First-principles data

r2SCAN with semicore states predicts that an O atom (bonded to 1 In and 3 Zn at 1.94 to 2.14 Å) in underdense amorphous InGaZnO4 of density 5.24 g/cm³ (undefected host, quenched structure no. 6) (remark: such values missed their lab check; a learned potential made the glass) has a quadrupole coupling C_Q of ¹⁷O of 2.71 MHz.